{"compound": "trigonal Sn3S2Se4", "space_group": "P3m1", "method": "SevenNet-l3i5+D3(BJ) (machine-learned potential)", "incompressibility [GPa]": 30}